Computed values

Compound & Symmetry & System & Method & Remark & Result \\
\hline
molybdenum (Mo) & #229 & Fe solute & RPBE on r²SCAN geometries & the same calculation in r2SCAN missed its lab check on differences between solutes & equilibrium activation energy of diffusion by vacancies, from its most stable site 3.81 eV \\
2H-molybdenum disulfide & - & Ti replacing Mo & r²SCAN+rVV10 with HSE06 band edges & not converged with the cell's size; less sure for a partly filled d or f shell; this method missed its lab check & transition level above valence band (0/-1) 0.40 eV; transition level below conduction band (0/-1) 1.08 eV \\
SnO2 (P42/mnm) with H on 1.56% of the O sites (8.6×10²⁰ cm⁻³) & - & periodic array of neutral dopants, at the undoped r2SCAN lattice, no spin-orbit coupling & HSE06 on r²SCAN geometries & this method missed its lab check & optical effective mass of the electrons 0.414 m_e; unscreened plasma energy 1.69 eV \\
octamethylcyclotetrasiloxane adsorbed on bare Cu(111) & - & undissociated, 0.67 molecules/nm² & r²SCAN+rVV10 & - & shortest bond from adsorbate H to surface Cu 2.25 Å; largest change in Si-C bond length on adsorption 0.011 Å \\
a free-standing (111) film of 5 cation layers cut from polar orthorhombic (Pca21) HfO2 & - & polar axis c, with 4 × (O replaced by 2 F) on each face per 45 Å² cell & r²SCAN+rVV10 & not checked against measurements & energy of the crystal that it was cut from relative to the bulk monoclinic (P21/c) phase 44.8 meV per cation; vacuum level at the polarization's positive face minus that at its negative face -1.38 eV; change in ionisation energy from the bare film (from the bulk band edge, mean of both faces) 1.91 eV \\
monoclinic (P21/c) Hf0.5Zr0.5O2 with Si on 6.25% of the cation sites & - & clamped to the polar phase's (111) plane at +3% biaxial strain, in its own lowest orientation, one quasi-random Hf15Zr15Si2O64 cell & LDA & not checked against measurements & shortest edge of the pseudocubic cell 4.929 Å; middle edge of the pseudocubic cell 5.118 Å; longest edge of the pseudocubic cell 5.241 Å \\
ScAu$_4$ & #87 & r2SCAN-relaxed structure & r²SCAN + SOC & - & mean Fermi velocity 7.38 ×10⁵ m/s \\
the reaction SiFI3* → SiFI2* + I* on Co/Si-terminated CoSi(100) & - & - & harmonic transition-state theory on r²SCAN+rVV10//rev-vdW-DF2 & the same calculation in rev-vdW-DF2 missed its lab check on barriers; the barrier may be too low, as DFT didn't follow the whole path; the slab's lower magnetic state isn't used & log10 of the forward rate constant in s⁻¹ (200 °C) 11.0; log10 of the forward rate constant in s⁻¹ (300 °C) 11.2; log10 of the forward rate constant in s⁻¹ (400 °C) 11.4; log10 of the backward rate constant in s⁻¹ (300 °C, per site at unit coverages) 6.0; log10 of the reaction probability per collision from the gas (300 °C) 0.0 \\
reaction CH$_3$C(O)O* + O* → CH$_2$C(O)O* + OH* on the Ir(111) surface & - & - & RPBE//rev-vdW-DF2 & not checked against measurements & reaction energy (each species adsorbed separately) 1.01 eV \\
amorphous InGaZnO4 of low density (4.75 g/cm³) & - & H atom (neighbours Ga at 1.58 Å (which has 3 O), Zn at 2.24 Å (3 O); nearest O at 2.81 and 2.92 Å) at an O vacancy holding one H (charge -1; as H on metal; the missing O was bonded to 1 Ga and 2 Zn; nearest metals Ga at 1.8 Å, Zn at 2.3 Å, Zn at 2.7 Å, In at 3.1 Å and Ga at 3.8 Å) & LAK on r²SCAN geometries & such values missed their lab check, which had only other elements; a learned potential made the glass; metals trap two of the electrons, and in HSE06 such forms are almost never as stable as charge +1 & quadrupole coupling C_Q of ²H 0.074 MHz; field-gradient asymmetry η 0.07 \\
AlMe3 adsorbed on hydroxylated β-Ga2O3(010), with 5.8 terminal OH and 5.8 bridging OH per nm² & - & undissociated, 0.73 molecules/nm² & r²SCAN+rVV10 & at best metastable, as a reacted form is lower in r2SCAN+rVV10 & deformation energy of the surface 0.32 eV; deformation energy of the adsorbate 0.37 eV; interaction energy of the deformed adsorbate and surface -2.26 eV; nonlocal dispersion term of the adsorption energy -0.38 eV \\
3C-silicon carbide & #216 & Er replacing C & r²SCAN with HSE06 band edges & this method missed its lab check & highest stable charge 4 e \\